According to PBE0-1/3, CsRbKIrBr6 in F-43m, no. 216 has a calculated band gap of 4.57 eV.
At the r²SCAN+D4 level, HgMg3Te4 in Amm2 shows a lowest optical phonon at the zone centre (negative if imaginary) of 23.46 cm⁻¹.
At the vdW-DF3-opt1 level, V5Au in Cmmm, no. 65 shows a density of states within about 0.2 eV of the Fermi level of 0.936 states/eV per atom.
At the SevenNet-l3i5 (machine-learned potential) level, BaCaCdTe3 in Cmcm shows a volume of 35.9 Å³ per atom.
At the HSE06 hybrid DFT level, CsLaHgBr6 in P312, no. 149 (at 1 GPa) shows a calculated band gap of 3.23 eV.
According to r2SCAN meta-GGA, Sc2InY2N5 in C2/m, no. 12 has a density of 5.791 g/cm³, a mean distance to the nearest neighbour of 2.282 Å, a lattice constant a of 11.05 Å, a lattice constant b of 3.339 Å, a lattice constant c of 8.116 Å and a β of the conventional cell of 120.0 °.
At the DFT (PBEsol) level, LiAgGa2Te4 in I-42m shows a volume of 29.3 Å³ per atom.
At the r2SCAN meta-GGA level, Zr5C2N3 in P-6m2, no. 187 (on the lattice of Nb5C2N3) shows a resistivity from phonons at 300 K (in the basal plane) of 52.34 μΩ cm, a resistivity from phonons at 300 K (along c) of 24.39 μΩ cm, an electron-phonon coupling constant λ of 0.620 and an electrons' mean free path at 300 K of 4.055 nm.
According to DFT (PBEsol), V6Mn4CoPd in I4/mmm, no. 139 has a volume of 11.9 Å³ per atom.
At the DFT-LDA level, CsNO3 in R3m, no. 160 shows a calculated band gap of 3.08 eV.
At the r2SCAN meta-GGA level, CsBiIn2Br6 in R3 shows a volume of 42.0 Å³ per atom.
According to r2SCAN meta-GGA, Cu4SSeTe2 in P3m1 has a lowest optical phonon at the zone centre (negative if imaginary) of 34.48 cm⁻¹.